Task: estimate the DFT (PBEsol) result for the (001) surface of Ta3GeSi5 [C2] (13.2 Å film).
Answer: workfunction 4.29 eV

Q: What does DFT (r2SCAN) give for a (001) film of Nb2W (about 10 Å thick, with Si for the outermost Nb)?
A: The workfunction is 4.69 eV.

Task: estimate the DFT (PBEsol) result for a (001)-oriented La3Ni3Ge2 surface [Cmcm] (7.9 Å thick layer).
Answer: workfunction 3.47 eV

Task: estimate the DFT (LDA) result for the (100) surface of V5Mo2 [C2/m] (4.5 Å film).
Answer: workfunction 3.99 eV

Task: estimate the hybrid DFT (HSE06) result for a (010)-oriented Mg3In2Ga surface [Cmmm] (13.6 Å thick layer).
Answer: workfunction 3.90 eV

Q: What does DFT (PBEsol) give for a (100)-oriented ScPt2Si2 surface [P4/nmm] (9.7 Å thick layer)?
A: The workfunction is 4.54 eV.

Task: estimate the hybrid DFT (HSE06) result for a (001)-oriented YRu4P2 surface [P42/mnm] (3.7 Å thick layer).
Answer: workfunction 4.29 eV

Task: estimate the DFT (PBEsol) result for a (10-10)-oriented In2S surface [P31m] (22.8 Å thick layer).
Answer: workfunction 3.83 eV

Q: What does DFT (LDA) give for a (0001) film of Ti2W3 (about 9 Å thick ({111} on the underlying cubic axes))?
A: The workfunction is 3.74 eV.

Task: estimate the DFT (PBEsol) result for a (010)-oriented Fe11Si surface [Cmmm] (11.8 Å thick layer).
Answer: workfunction 5.16 eV

Q: What does hybrid DFT (HSE06) give for a (11-20) thin film of Ru2Co2NiAl5 (~8 Å thick, indexed on the ordered crystal's axes)?
A: The workfunction is 4.74 eV.

Q: What does DFT (PBEsol) give for a (001)-oriented Y5InSe4 surface [I4/m] (8.7 Å thick layer)?
A: The workfunction is 3.17 eV.

Q: What does r2SCAN+D3(BJ)-ATM give for the (100) surface of Rh2AgGa2 [P4/mbm] (10.6 Å film)?
A: The workfunction is 4.50 eV.

Task: estimate the r2SCAN+rVV10 result for a (10-11)-oriented NiSn surface [P6/mmm] (11.4 Å thick layer).
Answer: workfunction 4.72 eV

Q: What does DFT (r2SCAN) give for a (001)-oriented VPd2NiGe2 surface [P-4m2] (6.6 Å thick layer)?
A: The workfunction is 4.66 eV.

Q: What does DFT (r2SCAN) give for a (001)-oriented Ta3Au2 surface [I4/mmm] (22.8 Å thick layer)?
A: The workfunction is 4.90 eV.

Q: What does HSEsol give for a (100)-oriented ThCr2Si2-type TbFe2Ge2 surface (5.9 Å thick layer)?
A: The workfunction is 4.14 eV.

Q: What does vdW-DF3-opt2 give for a (100)-oriented MoPd3 surface [I4/mmm] (3.8 Å thick layer)?
A: The workfunction is 5.30 eV.

Task: estimate the r2SCAN+rVV10 result for a (10-10)-oriented MnFeAs surface [P-62m] (16.1 Å thick layer).
Answer: workfunction 4.30 eV

Task: estimate the DFT (PBEsol) result for a (311)-oriented L12-ordered Au3Cu surface (6.0 Å thick layer).
Answer: workfunction 5.05 eV

Task: estimate the DFT (PBEsol) result for a (110)-oriented Sc5ZrAu4 surface [P4/mmm] (9.4 Å thick layer).
Answer: workfunction 3.61 eV

Task: estimate the DFT (LDA) result for a (100)-oriented LaCo2SiP surface [I4mm] (7.9 Å thick layer).
Answer: workfunction 4.10 eV

Task: estimate the r2SCAN+SOC result for a (11-20)-oriented RhPt3 surface [R-3m] (8.2 Å thick layer).
Answer: workfunction 5.20 eV

Q: What does DFT (PBEsol) give for the (101) surface of Nb2Si [I4/mcm] (3.9 Å film)?
A: The workfunction is 4.14 eV.

Task: estimate the vdW-DF3-opt1 result for a (101)-oriented Nb5VW4 surface [P4/mmm] (9.4 Å thick layer).
Answer: workfunction 4.07 eV

Task: estimate the MGGAC result for the (001) surface of VMo2 [C2/m] (17.4 Å film).
Answer: workfunction 4.71 eV

Q: What does DFT (r2SCAN) give for a (100)-oriented Pt5Cu surface [C2/m] (5.8 Å thick layer)?
A: The workfunction is 5.77 eV.

Q: What does r2SCAN+rVV10 give for a (11-20)-oriented Ta2MoN3 surface [P-6m2] (7.3 Å thick layer)?
A: The workfunction is 4.65 eV.

Q: What does rMS-RPBEl give for a 2D form of GeSeTe [P3m1] (4 monolayers) (remark: doubtful)?
A: The workfunction is 5.04 eV.

Q: What does r2SCAN+D3(BJ)-ATM+SOC give for a (10-10)-oriented YPo surface [Fm-3m] (7.6 Å thick layer)?
A: The workfunction is 3.53 eV.

Task: estimate the DFT (PBEsol) result for a (110)-oriented MgHfCuZn surface [F-43m] (6.7 Å thick layer).
Answer: workfunction 4.33 eV

Q: What does DFT (LDA) give for a (10-10)-oriented 3R-YCuO2 surface (5.1 Å thick layer)?
A: The workfunction is 4.30 eV.